RaMgF4 (space group Cmcm) / r2SCAN+rVV10 / magnetic moment 0.00 μB per atom
CrF3 (space group R-3c) / r2SCAN+U / magnetic moment 0.00 μB per atom